[PBE+D3(BJ)] ZrHfSSe3 [P3m1, trigonal], V_Hf^{0} defect, 24 atoms per supercell (remark: doubtful: the moment doesn't fit the electron count, so bands are partly filled on this k-mesh): net spin moment of the cell = 2.152 μB, largest spin moment on one atom = 0.156 μB
[SevenNet-0+D3(BJ) (machine-learned potential)] γ-LiBO2, O_i^{0} defect, 32-atom supercell, elemental reference states: formation energy = 2.6 eV